* AlP (F-43m) with S on 1.56% of the P sites (3.8×10²⁰ cm⁻³), periodic array of neutral dopants, at the undoped r2SCAN lattice, no spin-orbit coupling: TASK on r2SCAN geometries (remark: not checked against measurements) dopant scattering potential for electrons (rms matrix element times cell volume, between states 1.15 Å⁻¹ apart and 0.00 eV from the band edge) 74 eV Å³
* diamond:As (Fd-3m host, 1.56% As occupancy of the C sites, 2.8×10²¹ dopants per cm³), non-SOC calculation, ordered array of neutral impurities, host at its undoped r2SCAN lattice constants: HSE06 on r2SCAN geometries (remark: not checked against measurements) dopant scattering potential for electrons (rms matrix element times cell volume, between states 0.88 Å⁻¹ apart and 0.00 eV from the band edge) 46 eV Å³
* InAlP2 (P-4m2) with Te on 6.25% of the P sites (1.4×10²¹ cm⁻³), ordered alloy, periodic array of neutral dopants, at the undoped r2SCAN lattice, no spin-orbit coupling: DFT-r2SCAN (remark: not checked against measurements) dopant scattering potential for electrons (rms matrix element times cell volume, between states 1.11 Å⁻¹ apart and 0.14 eV from the band edge) 92 eV Å³
* Mo-doped 2H-WS2 (P63/mmc) with 4.17% of W sites substituted (7.7×10²⁰ cm⁻³), non-SOC calculation, bulk layered phase, ordered array of charge-neutral dopants, undoped lattice constants from r2SCAN+rVV10: r2SCAN on r2SCAN+rVV10 geometries (remark: not checked against measurements) dopant scattering potential for electrons (rms matrix element times cell volume, between states 0.66 Å⁻¹ apart and 0.00 eV from the band edge) 10 eV Å³